Simulation summary

| crystal | space group | case | method | remark | result |
|---|---|---|---|---|---|
| Tl2AgRhCl6 | Fm-3m | - | HSE06 | - | calculated smallest direct gap 2.181 eV |
| Cs2ZnSi | Cmcm | - | HSE06 | - | calculated smallest direct gap 0.966 eV; hole mass (harmonic mean over directions) 0.594 m_e |
| Ca3Ga2O6 | I4/mmm | -2% uniaxial strain along [100] | GW (G0W0@PBE) | - | calculated smallest direct gap 3.976 eV; median energy of the optical transitions 10.25 eV |
| Sr2MgO2I2 | C2/m | +1% biaxial strain in the (001) plane | HSE06 | - | calculated smallest direct gap 4.533 eV; energy relative to the unstrained cell 1.314 meV/atom; mean in-plane stress, positive in tension 0.842 GPa |
| AuAgC4P4 | P2/c | - | HSE06 | - | calculated smallest direct gap 1.929 eV |
| CH4N2Se | P21212 | at 3 GPa | LDA | - | calculated smallest direct gap 2.637 eV |
| B4As3N | P-43m | - | PBEsol | doubtful: the gap is so narrow that the bands may be crossed or inverted | calculated smallest direct gap 0.530 eV |
| InGa2Al3As6 | P3m1 | -0.8% uniaxial strain along [11-20] | AK13 | - | calculated smallest direct gap 1.422 eV |
| TlSbSe | Cm | - | HSE06 | - | calculated smallest direct gap 0.792 eV |
| H8As2ClF | F-43m | - | vdW-DF3-opt1 | - | calculated smallest direct gap 4.541 eV |
| C2H6N10S2 | P-1 | - | HSE06+D3 | - | calculated smallest direct gap 3.473 eV |
| AuRhSe2 | P63/mmc | +4.5% shear strain between [0001] and [11-20] | r2SCAN | - | calculated smallest direct gap 0.859 eV |